First-principles data

Q: What does HSE06 at r2SCAN's lattice give for the B-Mn pair (BGa–MnGa) in wurtzite GaN (defect charge -1, C1 point symmetry)?
A: The minimum B-N bond distance at the defect site is 1.588 Å.

Q: What does rev-vdW-DF2 give for the band of the antisymmetric C-H stretch of CH3 bonded to Si (6 modes per cell) at the reacting site after the step SiMe3(NMe2) → SiMe3* + NMe2* on uncovered InP(110) (supercell cross-section 1.5 nm²) (remark: the product may have lower forms)?
A: The mean length of the bonds involved in the stretch is 1.103 Å.

Task: estimate the LC-ωPBE-D3(BJ)/SMD//B3LYP-D4 result for the cleavage of the Al–O bond by aqueous HF2⁻ in the Al(OH)F(H2O)-OAl(OH)2(H2O) cluster model of Al2O3 (pathway with the entering group first bound to the metal, at 1 M etchant with 3 more explicit waters) (remark: this method missed its lab check; includes the metal's uptake of water; the metal may hold too few waters; forms with a further bridge, which can be much lower, were left out).
Answer: Gibbs energy change ΔG for forming the prereaction complex from the separated reactants at 25 °C -24.3 kJ mol⁻¹ and G_rel of the 1st TS (forming Al–F bond, 25 °C, zero at separated reactants) 2.6 kJ mol⁻¹

Q: What does G0W0@ωB97X-D3(BJ)//ωB97X-D3(BJ) give for gaseous SeCl(NEt2) (name: chloro(diethylamido)selenium)?
A: The binding energy of occupied level 1, counted from the highest, with levels of like energy grouped is 8.7 eV, the binding energy of occupied level 2, counted from the highest, with levels of like energy grouped is 9.5 eV, the binding energy of occupied level 3, counted from the highest, with levels of like energy grouped is 11.1 eV, the binding energy of occupied level 4, counted from the highest, with levels of like energy grouped is 11.8 eV, the binding energy of occupied level 5, counted from the highest, with levels of like energy grouped is 12.3 eV and the binding energy of occupied level 6, counted from the highest, with levels of like energy grouped is 12.7 eV.